DFT results

## MgNi₄O₈ in R3̄m, No. 166, (011̄2) surface
r2SCAN+U results
VBM depth below vacuum: 6.84 eV